CuMgInTe3 [C222_1, #20] by r²SCAN -> electronic permittivity 8.59, lowest optical vibration at Γ 45 cm⁻¹, highest vibration at Γ, with the longitudinal shift 292 cm⁻¹
B-Nb2O5 [C2/c] by HSE06 -> electronic permittivity 5.08, lowest optical vibration at Γ 101 cm⁻¹, highest vibration at Γ, with the longitudinal shift 1006 cm⁻¹
TmAgS2 [I41md] by r2SCANh -> electronic permittivity 6.42, lowest optical vibration at Γ 17 cm⁻¹, highest vibration at Γ, with the longitudinal shift 326 cm⁻¹
K3V3O8 [P-3m1, #164] by HSE06, on the structure from r2SCAN+U -> electronic permittivity 3.58
BaGa2O4 [P63] by HSE06 -> electronic permittivity 3.08, lowest optical vibration at Γ 51 cm⁻¹, highest vibration at Γ, with the longitudinal shift 810 cm⁻¹, mean frequency of the polar vibrations 105 cm⁻¹
HgTeO4 [P2/c, #13] by HSE06 -> electronic permittivity 3.67, lowest optical vibration at Γ 49 cm⁻¹, highest vibration at Γ, with the longitudinal shift 836 cm⁻¹
Ga7Te10 [R32] by r²SCAN -> electronic permittivity 8.57, lowest optical vibration at Γ 31 cm⁻¹, highest vibration at Γ, with the longitudinal shift 248 cm⁻¹, largest principal static permittivity 12.8
Li7BiO6 [R3, #146] by r2SCANh -> electronic permittivity 3.22, lowest optical vibration at Γ 180 cm⁻¹, highest vibration at Γ, with the longitudinal shift 753 cm⁻¹
pyroxene SrMnGe2O6 by HSE06, on the structure from r2SCAN+U -> electronic permittivity 3.28
tetragonal SrBi2Ta2O9 by r2SCANh -> electronic permittivity 5.15, lowest optical vibration at Γ -62 cm⁻¹, highest vibration at Γ, with the longitudinal shift 798 cm⁻¹; vs measured: SrBi2Ta2O9 (Cmc21): electronic permittivity 5.3
MgZrO3 [R3c, #161] by HSE06 -> electronic permittivity 3.81, lowest optical vibration at Γ 198 cm⁻¹, highest vibration at Γ, with the longitudinal shift 765 cm⁻¹
MgHfO3 [R3c, #161] by HSE06 -> electronic permittivity 3.67, lowest optical vibration at Γ 160 cm⁻¹, highest vibration at Γ, with the longitudinal shift 767 cm⁻¹